DFT-r2SCAN gives rocksalt niobium carbide (#225) an unscreened free-electron (Drude) plasma energy of 7.66 eV, a position of the lowest plasmon resonance of 17.87 eV, a −Re(ε)/Im(ε) at a wavelength of 633 nm of 0.20, an α_s (opaque sample) of 38 %, a light transmittance τ_v of a 10 nm layer of 41 % and a mean ε2 over 800–2500 nm (interband only, no Drude term) of 14.
DFT-r2SCAN gives tetragonal SrIn2Ga2 (#139) an unscreened free-electron (Drude) plasma energy of 5.14 eV, a smallest eigenvalue of the unscreened plasma frequency tensor of 3.49 eV, a position of the lowest plasmon resonance of 11.67 eV, a −Re(ε)/Im(ε) at a wavelength of 633 nm of 0.12, an α_s (opaque sample) of 36 % and a light transmittance τ_v of a 10 nm layer of 21 %.
DFT-r2SCAN gives monoclinic La5NbN6 (#12) an unscreened free-electron (Drude) plasma energy of 3.59 eV, a smallest eigenvalue of the unscreened plasma frequency tensor of 3.33 eV, a position of the lowest plasmon resonance of 1.46 eV, a width of the transparent region above the plasmon frequency of 0.24 eV, an α_s (opaque sample) of 64 % and a light transmittance τ_v of a 10 nm layer of 63 %.
DFT-r2SCAN predicts that tetragonal ScMg2Hf (#99) has an unscreened free-electron (Drude) plasma energy of 3.40 eV, a smallest eigenvalue of the unscreened plasma frequency tensor of 1.87 eV, a position of the lowest plasmon resonance of 13.24 eV, a −Re(ε)/Im(ε) at a wavelength of 633 nm of 0.13, an α_s (opaque sample) of 37 % and a light transmittance τ_v of a 10 nm layer of 18 %.